Simulation summary

Within PBEsol, Li substituting for Mg in MgPt3 [Cmmm] (1 in 8) is found to have a density of states within about 0.4 eV of the Fermi energy of 0.664 states/eV per atom. NaCl-type plutonium arsenide was studied in rMS-RPBEl (remark: doubtful: it includes the strain energy of another functional's geometry), where its E_form equals -1.16 eV atom⁻¹. Vanadium at the W position (next to 6 S) in WMoS2Se2 [P-6m2] (1 in 6) was studied in r2SCAN+rVV10 (remark: doubtful), where its total spin magnetic moment of the cell equals 0.282 μ_B and its maximum spin magnetic moment on a single atom equals 0.223 μ_B. The (010) surface of Ir7Rh3 [C2/m] (3.8 Å film) was studied in HSE06 (remark: doubtful: it includes the strain energy of another functional's geometry), where its surface formation energy equals 3.12 J/m². As at the Ga position (As_Ga) in niobium gallium carbide MAX phase [P63/mmc] (1 in 8) was studied in PBEsol, where its density of states within about 0.4 eV of the Fermi energy equals 0.427 states/eV per atom. ZrSeTe [C2/m] was studied in r2SCAN, where its computed band gap equals 0.00 eV. Ge at the As position (Ge_As) (site 2 of 3) in La2MnCo3As4 [P-4m2] (1 in 16) was studied in PBEsol (remark: not the ground state), where its energy of substitution equals 0.37 eV. Within LDA, a (100) slab of InAlSe2 [I4/mcm] (12.2 Å film) is found to have an E_vac − E_F of 5.33 eV.